Computed values

Calculations on Ag2 Ge1 Hg1 S2 Te2 (Fmm2, No. 42) with r2SCAN+rVV10 yield a real part of the dielectric constant at a wavelength of 633 nm of 10 and an imaginary relative permittivity (2nk) at 633 nm of 7.0. Calculations on Mg3Ir2Ga9 (Immm) with r²SCAN yield a worst-axis resistivity scaling figure of merit ρ_0 × λ of 37.3 ×10⁻¹⁶ Ω m². With r²SCAN, we obtain for Ba2PuPoO6 (C2/m) an effective density of states at the valence band edge at 300 K of 4.4e+19 cm⁻³, an energy separation to the next valence band of the same spin of 0.33 eV and an energy distance to the opposite-spin VBM of 0.71 eV. Calculations on the Ir-Zn-Ga compound Ir3ZnGa2 (P4/mmm, No. 123) with r²SCAN yield a perceptual lightness L* of 73, a CIELAB a* of 0.00, a CIELAB b* (+ yellow, − blue) of 1 and a chroma C* of 1. With HSE06, we obtain for Ga2 Mg2 S1 Se4 (P-3m1, No. 164) a theoretical minimum direct band gap of 1.63 eV, a theoretical E_gap with SO coupling of 1.49 eV and a theoretical minimum direct band gap with spin-orbit coupling of 1.49 eV. Calculations on the Au-Sn-Bi compound Au2SnBi (R-3m, No. 166) with r²SCAN yield a distance between the nearest gold and tin atoms of 2.82 Å and a distance between the nearest gold and bismuth atoms of 2.96 Å. With r²SCAN, we obtain for Er2Ni3B6 (erbium nickel boride) (Cmmm, No. 65) an avg. Bader vol. (Er) of 13.0 Å³, an avg. Bader vol. (Ni) of 11.2 Å³ and an avg. Bader vol. (B) of 8.9 Å³. With r²SCAN, we obtain for the Hf-Nb-Ni compound HfNbNi14 (P4/mmm, No. 123) a V/N of 11.5 Å3/atom. With r²SCAN, we obtain for the Rh-Ir-Pt compound Rh5IrPt4 (P4/mmm, No. 123) a bare intraband plasma frequency ħω_p of 7.00 eV, a minimum Drude plasma frequency over polarization directions of 5.89 eV, a plasmonic quality factor −ε_1/ε_2 at 633 nm of 1.1, a percentage of solar radiation absorbed by an opaque slab of 18 %, a fraction of daylight transmitted by a 10-nm-thick film of 12 % and a width of the energy range where the principal components of Re ε differ in sign of 0.00 eV. With r²SCAN, we obtain for the Ta-Mo compound TaMo6 (R-3, No. 148) a shear modulus of 120 GPa, a Young's modulus of 313 GPa, a ν of 0.30, a mass density of 11.3 g/cm3, a hydrostatic bulk modulus of 263 GPa and a Ranganathan–Ostoja-Starzewski anisotropy index of 0.27. With r²SCAN, we obtain for the Cu-Ga-Al compound CuGaAl6 (P4/mmm, No. 123) a wavelength of the reflectance dip of 700 nm and a reflectivity at the dip of 80 %. Calculations on RbPb2PuBr8 (P2/m) with r2SCAN+U yield a theoretical VBM–CBM gap of 1.85 eV. With r2SCAN+rVV10, we obtain for Sr2SnS3 (strontium tin sulfide) (Immm, No. 71) an electron effective mass m_n* (density of states) of 1.1 m_0, a conduction band effective density of states N_c at 300 K of 3.1e+19 cm⁻³, an energy separation to the next conduction band of 1.08 eV, a hole eff. mass of 0.41 m_0, a m_h* (DOS) of 2.7 m_0 and an effective density of states at the valence band edge at 300 K of 1.1e+20 cm⁻³. With r²SCAN, we obtain for the Pt-Sn compound Pt8Sn (I4/mmm, No. 139) a free-carrier plasma frequency of 5.65 eV, a Fermi velocity v_F (rms) of 4.39 ×10⁵ m/s, a product of electrical resistivity ρ and carrier mean free path λ of 7.64 ×10⁻¹⁶ Ω m², a plasma frequency along the direction where it is lowest of 5.46 eV, an ω_p,max of 6.02 eV and a ρ_0λ along the best axis of 7.08 ×10⁻¹⁶ Ω m². With r²SCAN, we obtain for Ti2Ir6B (P4/mmm) a V/N of 13.8 Å3/atom. With r²SCAN, we obtain for the Sc-Ag-Al compound Sc12AgAl3 (P4/mmm, No. 123) (remark: metallic, and in good metals electrons carry most of the heat) a bulk modulus divided by modulus of rigidity of 1.77, a longitudinal speed of sound of 5.74 km s⁻¹, a v_t of 3.26 km s⁻¹, an average acoustic velocity of 3.62 km s⁻¹, a Debye characteristic temperature of 386 K and a minimal lattice thermal conductivity (k_min) of 0.87 W/(m·K).